DFT results

| Formula | Symmetry | Case | Method | Result |
|---|---|---|---|---|
| InKSb4 | Fdd2, no. 43 | temperature: 300, bands: hse06, carriers: electrons, doping: 19 | r2SCAN's bands fitted to HSE06's (with spin-orbit coupling) | HSE06+SOC band gap of the bands used 0.43 eV |
| Cu2In2Mo9Se11 | C2/c | - | HSE06 | cell volume per atom 21.0 A^3/atom |